Calculated properties

crystal, system, functional, remark, result
rubidium–bismuth neutral-atom pair in isolation, "energies in the center-of-mass system, classical scattering by the repulsive branch of the lowest state identified", scalar-relativistic LDA, not checked against measurements, cross section for momentum transfer at an energy of 100 eV 5.80 Å²; cross section for momentum transfer at an energy of 300 eV 3.63 Å²; cross section for momentum transfer at an energy of 1000 eV 2.04 Å²; cross section for momentum transfer at an energy of 3000 eV 1.11 Å²
lithium–nickel neutral-atom pair in isolation, "energies in the center-of-mass system, classical scattering by the repulsive branch of the lowest state identified", scalar-relativistic r2SCAN, not checked against measurements, cross section for momentum transfer at an energy of 100 eV 1.41 Å²; cross section for momentum transfer at an energy of 300 eV 0.729 Å²; cross section for momentum transfer at an energy of 1000 eV 0.301 Å²; cross section for momentum transfer at an energy of 3000 eV 0.117 Å²
molybdenum–antimony neutral-atom pair in isolation, "energies in the center-of-mass system, classical scattering by the repulsive branch of the lowest state identified", scalar-relativistic LDA, not checked against measurements, cross section for momentum transfer at an energy of 100 eV 5.38 Å²; cross section for momentum transfer at an energy of 300 eV 3.39 Å²; cross section for momentum transfer at an energy of 1000 eV 1.88 Å²; cross section for momentum transfer at an energy of 3000 eV 1.02 Å²
krypton–lanthanum neutral-atom pair in isolation, "energies in the center-of-mass system, classical scattering by the repulsive branch of the lowest state identified", scalar-relativistic Hartree-Fock, not checked against measurements, cross section for momentum transfer at an energy of 100 eV 6.06 Å²; cross section for momentum transfer at an energy of 300 eV 3.59 Å²; cross section for momentum transfer at an energy of 1000 eV 1.88 Å²; cross section for momentum transfer at an energy of 3000 eV 0.986 Å²
hafnium–gold neutral-atom pair in isolation, "energies in the center-of-mass system, classical scattering by the repulsive branch of the lowest state identified", scalar-relativistic ωB97M-V, not checked against measurements, cross section for momentum transfer at an energy of 100 eV 5.40 Å²; cross section for momentum transfer at an energy of 300 eV 3.62 Å²; cross section for momentum transfer at an energy of 1000 eV 2.18 Å²; cross section for momentum transfer at an energy of 3000 eV 1.29 Å²
helium–antimony neutral-atom pair in isolation, "energies in the center-of-mass system, classical scattering by the repulsive branch of the lowest state identified", scalar-relativistic CCSD(T), not checked against measurements, cross section for momentum transfer at an energy of 100 eV 1.82 Å²; cross section for momentum transfer at an energy of 300 eV 0.900 Å²; cross section for momentum transfer at an energy of 1000 eV 0.363 Å²; cross section for momentum transfer at an energy of 3000 eV 0.135 Å²
scandium–molybdenum neutral-atom pair in isolation, "energies in the center-of-mass system, classical scattering by the repulsive branch of the lowest state identified", scalar-relativistic ωB97M-V, not checked against measurements, cross section for momentum transfer at an energy of 100 eV 3.80 Å²; cross section for momentum transfer at an energy of 300 eV 2.40 Å²; cross section for momentum transfer at an energy of 1000 eV 1.32 Å²; cross section for momentum transfer at an energy of 3000 eV 0.652 Å²
an isolated pair of neutral Rh and In atoms, "lowest electronic state found, classical scattering by the repulsive part of the potential, by centre-of-mass energy", scalar-relativistic ωB97M-V, not checked against measurements, cross section for momentum transfer at an energy of 100 eV 5.24 Å²; cross section for momentum transfer at an energy of 300 eV 3.37 Å²; cross section for momentum transfer at an energy of 1000 eV 1.88 Å²; cross section for momentum transfer at an energy of 3000 eV 1.04 Å²
aluminum–technetium neutral-atom pair in isolation, "energies in the center-of-mass system, classical scattering by the repulsive branch of the lowest state identified", scalar-relativistic MP2, "not checked against measurements; less sure, as one determinant describes the pair poorly", cross section for momentum transfer at an energy of 100 eV 3.64 Å²; cross section for momentum transfer at an energy of 300 eV 2.18 Å²; cross section for momentum transfer at an energy of 1000 eV 1.06 Å²; cross section for momentum transfer at an energy of 3000 eV 0.507 Å²
manganese–xenon neutral-atom pair in isolation, "energies in the center-of-mass system, classical scattering by the repulsive branch of the lowest state identified", scalar-relativistic r2SCAN, not checked against measurements, cross section for momentum transfer at an energy of 100 eV 4.64 Å²; cross section for momentum transfer at an energy of 300 eV 2.85 Å²; cross section for momentum transfer at an energy of 1000 eV 1.51 Å²; cross section for momentum transfer at an energy of 3000 eV 0.791 Å²
an isolated pair of neutral Rh and I atoms, "lowest electronic state found, classical scattering by the repulsive part of the potential, by centre-of-mass energy", scalar-relativistic Hartree-Fock, not checked against measurements, cross section for momentum transfer at an energy of 100 eV 5.49 Å²; cross section for momentum transfer at an energy of 300 eV 3.57 Å²; cross section for momentum transfer at an energy of 1000 eV 1.99 Å²; cross section for momentum transfer at an energy of 3000 eV 1.08 Å²
chromium–iron neutral-atom pair in isolation, "energies in the center-of-mass system, classical scattering by the repulsive branch of the lowest state identified", scalar-relativistic PBE0, not checked against measurements, cross section for momentum transfer at an energy of 100 eV 2.82 Å²; cross section for momentum transfer at an energy of 300 eV 1.79 Å²; cross section for momentum transfer at an energy of 1000 eV 0.993 Å²; cross section for momentum transfer at an energy of 3000 eV 0.520 Å²
titanium–krypton neutral-atom pair in isolation, "energies in the center-of-mass system, classical scattering by the repulsive branch of the lowest state identified", scalar-relativistic CCSD(T), not checked against measurements, cross section for momentum transfer at an energy of 100 eV 4.24 Å²; cross section for momentum transfer at an energy of 300 eV 2.50 Å²; cross section for momentum transfer at an energy of 1000 eV 1.25 Å²
sodium–titanium neutral-atom pair in isolation, "energies in the center-of-mass system, classical scattering by the repulsive branch of the lowest state identified", scalar-relativistic LDA, not checked against measurements, cross section for momentum transfer at an energy of 100 eV 2.83 Å²; cross section for momentum transfer at an energy of 300 eV 1.48 Å²; cross section for momentum transfer at an energy of 1000 eV 0.685 Å²; cross section for momentum transfer at an energy of 3000 eV 0.298 Å²
sulfur–cesium neutral-atom pair in isolation, "energies in the center-of-mass system, classical scattering by the repulsive branch of the lowest state identified", scalar-relativistic r2SCAN, not checked against measurements, cross section for momentum transfer at an energy of 100 eV 4.80 Å²; cross section for momentum transfer at an energy of 300 eV 2.83 Å²; cross section for momentum transfer at an energy of 1000 eV 1.38 Å²; cross section for momentum transfer at an energy of 3000 eV 0.657 Å²
an isolated pair of neutral Br and Ba atoms, "lowest electronic state found, classical scattering by the repulsive part of the potential, by centre-of-mass energy", scalar-relativistic LDA, not checked against measurements, cross section for momentum transfer at an energy of 100 eV 5.62 Å²; cross section for momentum transfer at an energy of 300 eV 3.41 Å²; cross section for momentum transfer at an energy of 1000 eV 1.83 Å²; cross section for momentum transfer at an energy of 3000 eV 0.958 Å²
technetium–mercury neutral-atom pair in isolation, "energies in the center-of-mass system, classical scattering by the repulsive branch of the lowest state identified", scalar-relativistic PBE0, not checked against measurements, cross section for momentum transfer at an energy of 100 eV 5.46 Å²; cross section for momentum transfer at an energy of 300 eV 3.51 Å²; cross section for momentum transfer at an energy of 1000 eV 2.05 Å²; cross section for momentum transfer at an energy of 3000 eV 1.16 Å²
neon–tellurium neutral-atom pair in isolation, "energies in the center-of-mass system, classical scattering by the repulsive branch of the lowest state identified", scalar-relativistic r2SCAN, not checked against measurements, cross section for momentum transfer at an energy of 100 eV 3.44 Å²; cross section for momentum transfer at an energy of 300 eV 2.11 Å²; cross section for momentum transfer at an energy of 1000 eV 1.03 Å²; cross section for momentum transfer at an energy of 3000 eV 0.483 Å²
an isolated pair of neutral Ga and Os atoms, "lowest electronic state found, classical scattering by the repulsive part of the potential, by centre-of-mass energy", scalar-relativistic PBE0, not checked against measurements, cross section for momentum transfer at an energy of 100 eV 4.52 Å²; cross section for momentum transfer at an energy of 300 eV 2.90 Å²; cross section for momentum transfer at an energy of 1000 eV 1.66 Å²; cross section for momentum transfer at an energy of 3000 eV 0.937 Å²
rubidium–tungsten neutral-atom pair in isolation, "energies in the center-of-mass system, classical scattering by the repulsive branch of the lowest state identified", scalar-relativistic ωB97M-V, not checked against measurements, cross section for momentum transfer at an energy of 100 eV 5.13 Å²; cross section for momentum transfer at an energy of 300 eV 3.26 Å²; cross section for momentum transfer at an energy of 1000 eV 1.83 Å²; cross section for momentum transfer at an energy of 3000 eV 1.01 Å²
antimony–gold neutral-atom pair in isolation, "energies in the center-of-mass system, classical scattering by the repulsive branch of the lowest state identified", scalar-relativistic LDA, not checked against measurements, cross section for momentum transfer at an energy of 100 eV 5.70 Å²; cross section for momentum transfer at an energy of 300 eV 3.82 Å²; cross section for momentum transfer at an energy of 1000 eV 2.21 Å²; cross section for momentum transfer at an energy of 3000 eV 1.25 Å²
oxygen–cadmium neutral-atom pair in isolation, "energies in the center-of-mass system, classical scattering by the repulsive branch of the lowest state identified", scalar-relativistic LDA, not checked against measurements, cross section for momentum transfer at an energy of 100 eV 2.82 Å²; cross section for momentum transfer at an energy of 300 eV 1.68 Å²; cross section for momentum transfer at an energy of 1000 eV 0.853 Å²; cross section for momentum transfer at an energy of 3000 eV 0.390 Å²
lithium–hafnium neutral-atom pair in isolation, "energies in the center-of-mass system, classical scattering by the repulsive branch of the lowest state identified", scalar-relativistic LDA, not checked against measurements, cross section for momentum transfer at an energy of 100 eV 2.09 Å²; cross section for momentum transfer at an energy of 300 eV 1.12 Å²; cross section for momentum transfer at an energy of 1000 eV 0.506 Å²; cross section for momentum transfer at an energy of 3000 eV 0.214 Å²
rhodium–bismuth neutral-atom pair in isolation, "energies in the center-of-mass system, classical scattering by the repulsive branch of the lowest state identified", scalar-relativistic ωB97M-V, not checked against measurements, cross section for momentum transfer at an energy of 100 eV 5.76 Å²; cross section for momentum transfer at an energy of 300 eV 3.80 Å²; cross section for momentum transfer at an energy of 1000 eV 2.18 Å²; cross section for momentum transfer at an energy of 3000 eV 1.22 Å²
selenium–rhodium neutral-atom pair in isolation, "energies in the center-of-mass system, classical scattering by the repulsive branch of the lowest state identified", scalar-relativistic CCSD(T), not checked against measurements, cross section for momentum transfer at an energy of 100 eV 4.41 Å²; cross section for momentum transfer at an energy of 300 eV 2.90 Å²; cross section for momentum transfer at an energy of 1000 eV 1.59 Å²; cross section for momentum transfer at an energy of 3000 eV 0.837 Å²
potassium–rhodium neutral-atom pair in isolation, "energies in the center-of-mass system, classical scattering by the repulsive branch of the lowest state identified", scalar-relativistic CCSD(T), not checked against measurements, cross section for momentum transfer at an energy of 100 eV 3.82 Å²; cross section for momentum transfer at an energy of 300 eV 2.40 Å²; cross section for momentum transfer at an energy of 1000 eV 1.32 Å²; cross section for momentum transfer at an energy of 3000 eV 0.648 Å²
selenium–osmium neutral-atom pair in isolation, "energies in the center-of-mass system, classical scattering by the repulsive branch of the lowest state identified", scalar-relativistic Hartree-Fock, not checked against measurements, cross section for momentum transfer at an energy of 100 eV 4.85 Å²; cross section for momentum transfer at an energy of 300 eV 3.14 Å²; cross section for momentum transfer at an energy of 1000 eV 1.76 Å²; cross section for momentum transfer at an energy of 3000 eV 0.982 Å²
carbon–chromium neutral-atom pair in isolation, "energies in the center-of-mass system, classical scattering by the repulsive branch of the lowest state identified", scalar-relativistic r2SCAN, not checked against measurements, cross section for momentum transfer at an energy of 100 eV 1.83 Å²; cross section for momentum transfer at an energy of 300 eV 1.07 Å²; cross section for momentum transfer at an energy of 1000 eV 0.483 Å²; cross section for momentum transfer at an energy of 3000 eV 0.194 Å²
fluorine–silicon neutral-atom pair in isolation, "energies in the center-of-mass system, classical scattering by the repulsive branch of the lowest state identified", scalar-relativistic CCSD(T), not checked against measurements, cross section for momentum transfer at an energy of 100 eV 2.08 Å²; cross section for momentum transfer at an energy of 300 eV 1.17 Å²; cross section for momentum transfer at an energy of 1000 eV 0.478 Å²; cross section for momentum transfer at an energy of 3000 eV 0.191 Å²
lanthanum–bismuth neutral-atom pair in isolation, "energies in the center-of-mass system, classical scattering by the repulsive branch of the lowest state identified", scalar-relativistic LDA, not checked against measurements, cross section for momentum transfer at an energy of 100 eV 6.57 Å²; cross section for momentum transfer at an energy of 300 eV 4.16 Å²; cross section for momentum transfer at an energy of 1000 eV 2.38 Å²; cross section for momentum transfer at an energy of 3000 eV 1.33 Å²
krypton–rubidium neutral-atom pair in isolation, "energies in the center-of-mass system, classical scattering by the repulsive branch of the lowest state identified", scalar-relativistic r2SCAN, not checked against measurements, cross section for momentum transfer at an energy of 100 eV 5.29 Å²; cross section for momentum transfer at an energy of 300 eV 3.02 Å²; cross section for momentum transfer at an energy of 1000 eV 1.53 Å²; cross section for momentum transfer at an energy of 3000 eV 0.802 Å²
an isolated pair of neutral B and C atoms, "lowest electronic state found, classical scattering by the repulsive part of the potential, by centre-of-mass energy", scalar-relativistic PBE0, not checked against measurements, cross section for momentum transfer at an energy of 100 eV 1.05 Å²; cross section for momentum transfer at an energy of 300 eV 0.449 Å²; cross section for momentum transfer at an energy of 1000 eV 0.156 Å²; cross section for momentum transfer at an energy of 3000 eV 0.0469 Å²